Computed values

According to r²SCAN-D4//ωB97X-D3(BJ), the gas-phase reaction Ru(EtCp)(dmpd) + SiH(NH2)3 → RuH(dmpd) + Si(NH2)3(cyclo[C(CH2CH3)CHCHCHCH]) (second reactant: a molecular model of a hydride on nitride; surface modeled: silicon nitride; dmpd: 2,4-dimethylpentadienyl) (remark: not checked against measurements; the saddle lies below the separated products; another of the model's groups binds in the highest saddle, which may lie too low) has an activation enthalpy at 298 K relative to the separated reactants on the singlet surface of 159.7 kJ/mol.

At the ωB97M-V//ωB97X-D3(BJ) (ωB97X-V for some structures) level, the gas-phase reaction MoOCl4 + Si(OH)(OSiH3)3 → Mo(OSi(OSiH3)3)(OH)Cl4 (second reactant: a molecular model of a lone silanol; surface modeled: silica) (remark: not checked against measurements) shows an activation enthalpy at 298 K relative to the separated reactants on the singlet surface of 95.6 kJ/mol.

At the optB88-vdW//PBE0-D3(BJ) level, the gas-phase reaction CH2F2 → CHF + HF (remark: the same calculation in ωB97M-V missed its lab check on main-group barriers; the saddle lies below the separated products) shows an enthalpy of activation at 298 K for a single step of 294.4 kJ/mol.

At the rev-vdW-DF2//PBE0-D3(BJ) level, the gas-phase reaction Hdmap → CH3CHCHN(CH3)CH3 + H2O (Hdmap: 1-dimethylamino-2-propanol) (remark: the same calculation in ωB97M-V missed its lab check on main-group barriers) shows an enthalpy of activation at 298 K for a single step of 240.9 kJ/mol.

According to ωB97M(2)//PBE0-D3(BJ), the gas-phase reaction InH2(SMe) → InH + MeSH (remark: not checked against measurements) has a ΔH‡ (298 K), one step of 194.3 kJ/mol.

According to PBE0-D3(BJ), the gas-phase reaction WOBr4 + H2 → W(O)HBr3 + HBr (remark: not checked against measurements) has a ΔH^‡ at 298 K for one step, referenced to isolated reactants of 96.5 kJ/mol and a single-step activation entropy from isolated reactants at T = 298 K, p = 1 bar of -116 J/(mol K).

At the PW6B95-D3(BJ)//ωB97X-D3(BJ) level, gas-phase ligand exchange between GeH₄ and SiH₃N(CH₃)₂ to form GeH₃N(CH₃)₂ and SiH₄ (remark: not checked against measurements) shows an activation enthalpy at 298 K relative to the separated reactants on the singlet surface of 135.6 kJ/mol.

According to r²SCAN-D4//ωB97X-D3(BJ), the abstraction reaction Zn(CH₃)₂ + OH → Zn(CH₂)(CH₃) + H₂O in the gas phase (remark: the same calculation in ωB97M-V missed its lab check on activation energies) has a ΔH‡ (298 K, doublet path, vs. separated reactants) of -42.7 kJ/mol.

At the ωB97M(2)//PBE0-D3(BJ) level, the gas-phase reaction Co(iPr-amd)2 → CoH(iPr-amd) + CH3CH(CH3)NC(CH3)NC(CH3)CH3 (iPr-amd: N,N'-diisopropylacetamidinate) (remark: the same calculation in ωB97M-V missed its lab check on main-group barriers; the saddle lies below the separated products) shows an enthalpy of activation at 298 K for a single step of 160.3 kJ/mol.

At the PBE0-D3(BJ) level, the gas-phase reaction Sn(dmamp)2 + H2O → Sn(OH)(dmamp) + Hdmamp (dmamp: 1-dimethylamino-2-methyl-2-propoxo) (remark: not checked against measurements; the saddle lies below the separated products; the barrier from the reactants' complex may be much higher) shows a ΔH^‡ at 298 K for one step, referenced to isolated reactants of 31.6 kJ/mol and a single-step activation entropy from isolated reactants at T = 298 K, p = 1 bar of -161 J/(mol K).

At the PW6B95-D3(BJ)//ωB97X-D3(BJ) level, the gas-phase reaction MoCl5 + C6H5OH → Mo(OC6H5)Cl4 + HCl (second reactant: a molecular model of a phenolic hydroxyl; surface modeled: an oxidised carbon mask, or a resist) (remark: not checked against measurements) shows a ΔH‡ (298 K, doublet path, vs. separated reactants) of 10.3 kJ/mol.

At the ωB97M(2)//PBE0-D3(BJ) level, the gas-phase reaction Ir(thd)(chd) + H2 → IrH(chd) + Hthd (chd: 1,3-cyclohexadiene, thd: 2,2,6,6-tetramethyl-3,5-heptanedionato) (remark: not checked against measurements; the saddle lies below the separated products; oxidative addition wasn't searched) shows a ΔH^‡ at 298 K for one step, referenced to isolated reactants of 113.0 kJ/mol.

According to PBE0-D3(BJ), the gas-phase reaction GaMe2(NHEt) → GaHMe2 + HN=CHMe (remark: not checked against measurements; the saddle lies below the separated products) has a ΔH‡ (298 K), one step of 142.9 kJ/mol and a ΔS‡ (298 K, 1 bar), one step of -17 J/(mol K).

At the PBE0-D3(BJ) level, the gas-phase reaction Ni(acac)2 + HF → NiF(acac) + Hacac (acac: acetylacetonato) (remark: not checked against measurements; the saddle lies below the separated products; a ground state's spin is unsure; the products need a change of spin; the barrier from the reactants' complex may be much higher) shows a ΔH^‡ at 298 K for one step, referenced to isolated reactants of 28.9 kJ/mol and a single-step activation entropy from isolated reactants at T = 298 K, p = 1 bar of -127 J/(mol K).

At the PBE0-D3(BJ) level, the gas-phase reaction TeH(NiPr2) → TeH(NHiPr) + propene (remark: not checked against measurements) shows a ΔH‡ (298 K), one step of 252.4 kJ/mol and a ΔS‡ (298 K, 1 bar), one step of 3 J/(mol K).

According to PBE0-D3(BJ)//ωB97X-D3(BJ), the gas-phase oxidative addition Pt(CH3)2(cod) + H2 → PtH2(CH3)2(cod) (cod: 1,5-cyclooctadiene) (remark: the same calculation in ωB97M-V missed its lab check on activation energies) has an activation enthalpy at 298 K relative to the separated reactants on the singlet surface of 96.6 kJ/mol.

According to CCSD(T)//ωB97X-D3(BJ), the homogeneous gas-phase protolytic reaction between TaF₅ and H₂O₂ producing Ta(OOH)F₄ and HF (remark: the same calculation in ωB97M-V missed its lab check on activation energies; its basis overbinds saddles with such heavy atoms, so the barrier is probably too low) has an activation enthalpy at 298 K relative to the separated reactants on the singlet surface of 10.4 kJ/mol.

According to CCSD(T)//ωB97X-D3(BJ), the abstraction reaction SiH(CH₃)₃ + O → Si(CH₃)₃ + OH in the gas phase (remark: the same calculation in ωB97M-V missed its lab check on activation energies; a lower saddle may exist) has an activation enthalpy at 298 K relative to the separated reactants on the triplet surface of 8.2 kJ/mol.

According to PBE0-D3(BJ), the gas-phase reaction Ir(MeCp)(chd) + HF → IrF(chd) + MeCpH (chd: 1,3-cyclohexadiene) (remark: not checked against measurements; the saddle lies below the separated products; the barrier from the reactants' complex may be much higher) has a ΔH^‡ at 298 K for one step, referenced to isolated reactants of 126.7 kJ/mol and a single-step activation entropy from isolated reactants at T = 298 K, p = 1 bar of -137 J/(mol K).

According to PBE0-D3(BJ)//ωB97X-D3(BJ), TiCl₄ + HN(CH₃)₂ → Ti(N(CH₃)₂)Cl₃ + HCl (protonolysis, gas phase) (remark: the same calculation in ωB97M-V missed its lab check on activation energies) has an activation enthalpy at 298 K relative to the separated reactants on the singlet surface of 35.2 kJ/mol.

At the ωB97M-V//ωB97X-D3(BJ) level, the gas-phase reaction Hf(CH3O)3Cp + HOSiH2OSiH2OH → Hf(OSiH2OSiH2OH)(CH3O)2Cp + CH3OH (path: direct proton transfer from the second OH; second reactant: a molecular model of a pair of neighbouring silanols; surface modeled: silica) (remark: not checked against measurements; the saddle lies below the separated products) shows an activation enthalpy at 298 K relative to the separated reactants on the singlet surface of -61.0 kJ/mol.

According to r²SCAN-D4//ωB97X-D3(BJ), the gas-phase reaction Ru(C2H5)Cp(CO) + Si(NH2)4 → RuH(NHSi(NH2)3)(C2H5)Cp(CO) (second reactant: a molecular model of an amino group; surface modeled: silicon nitride) (remark: not checked against measurements) has an activation enthalpy at 298 K relative to the separated reactants on the singlet surface of 65.4 kJ/mol.

According to PBE0-D3(BJ), the gas-phase reaction AlH3 + H2O → AlH2(OH) + H2 (remark: not checked against measurements; the reactants first form a complex; the barrier from the reactants' complex may be much higher) has a ΔH^‡ at 298 K for one step, referenced to isolated reactants of -32.6 kJ/mol and a single-step activation entropy from isolated reactants at T = 298 K, p = 1 bar of -130 J/(mol K).

According to ωB97M-V//ωB97X-D3(BJ), the gas-phase abstraction Ru(PhEt)(chd) + CH3 → Ru(cyclo[CH2CHCHCHCHCH])(PhEt) + CH4 (PhEt: ethylbenzene, chd: 1,3-cyclohexadiene) (remark: this method missed its lab check on activation energies) has a ΔH‡ (298 K, doublet path, vs. separated reactants) of 31.9 kJ/mol.